{"compound": "Mg2PbMnO6", "space_group": "R3", "system": "neutral O vacancy (site 2 of 2), 40-atom cell, from the pure elements", "method": "r2SCAN+rVV10", "remark": "doubtful: it includes the strain energy of another functional's geometry", "defect formation energy [eV]": 2.3}
{"compound": "Zn4SSe3", "space_group": "P-43m", "system": "Sb substituting for S, 1 in 4", "method": "DFT (LDA)", "remark": "doubtful: it includes the strain energy of another functional's geometry", "ΔE_sub [eV]": 2.9}
{"compound": "Cs2AgNbS4", "space_group": "Fddd", "system": "(010) surface, 14.1 Å film", "method": "HISS+SOC", "IP [eV]": 5.6}
{"compound": "ordered Mg0.4Zn0.6Te", "space_group": "I-4m2, No. 119", "system": "(100) face, 4.4 Å film", "method": "DFT-HSE06", "⟨d_NN⟩ [Å]": 2.614, "extent of the slab's atomic coordinates along the surface normal [Å]": 2.921, "shortest interatomic distance [Å]": 2.572}
{"compound": "CoNiAs", "space_group": "Pnma, No. 62", "system": "(010) face, 5.2 Å film", "method": "DFT (LDA)", "remark": "doubtful: it includes the strain energy of another functional's geometry", "γ_surf [J/m2]": 2.0}
{"compound": "Ba2CoAgN", "space_group": "P4/mmm, No. 123", "system": "Zn substituting for Co, 1 in 6", "method": "vdW-DF2", "remark": "doubtful: it includes the strain energy of another functional's geometry", "ΔE_sub [eV]": 1.0}
{"compound": "Ca2CoCu2O5", "space_group": "Cmmm, No. 65", "method": "DFT-PBEsol", "enthalpy of formation [eV/atom]": -1.6}
{"compound": "Sr2AlGeP", "space_group": "P21/m, No. 11", "method": "DFT (LDA)", "remark": "doubtful: the gap is so narrow that the bands may be inverted", "electron band mass [m_e]": 0.41}
{"compound": "FeRu3Co2Ni2", "space_group": "Fmm2, No. 42", "method": "PET-OMat-S (machine-learned potential)", "mean atomic volume [Å³ per atom]": 12}
{"compound": "Pt2CuZn", "space_group": "P4/mmm, No. 123", "system": "neutral Pt vacancy, 32-atom cell, from the pure elements", "method": "DFT (LDA)", "defect formation energy [eV]": 1.7}
{"compound": "TiCr6P4", "space_group": "P-6m2, No. 187", "system": "As substituting for P (6-fold site), 8.33% As", "method": "DFT-PBEsol", "remark": "doubtful", "DOS within ~0.4 eV of E_F [states/eV per atom]": 0.939, "spin polarisation in the vicinity of the Fermi level [%]": 4.34, "net spin magnetic moment per cell [μB]": 3.544, "maximum atom-resolved spin moment [μB]": 1.074}
{"compound": "Ta5W4Ru", "space_group": "P4/mmm, No. 123", "system": "(110) face, 6.8 Å film", "method": "DFT-r2SCAN", "work function [eV]": 4.8}
{"compound": "CaMnF6", "space_group": "P312, No. 149", "method": "DFT-HSE06", "computed widest gap in the density of states around E_F [eV]": 5.536, "computed HOMO-LUMO energy gap ΔE_HL [eV]": 5.536, "maximum atom-resolved spin moment [μB]": 2.652}
{"compound": "TiGeTe6", "space_group": "C2/m, No. 12", "method": "rev-vdW-DF2", "remark": "doubtful: it includes the strain energy of another functional's geometry", "enthalpy of formation [eV/atom]": -0.3}
{"compound": "In2AlPSb2", "space_group": "P3m1, No. 156", "system": "neutral Sb vacancy (site 1 of 4), 48-atom cell", "method": "DFT-PBEsol", "remark": "doubtful: the moment doesn't fit the electron count, so bands are partly filled on this k-mesh", "net spin magnetic moment per cell [μB]": 0.556, "maximum atom-resolved spin moment [μB]": 0.047}
{"compound": "TlNbOF4", "space_group": "C2, No. 5", "method": "DFT-PBEsol", "remark": "without LO-TO splitting", "maximum zone-center phonon frequency (no LO-TO splitting) [cm^-1]": 715}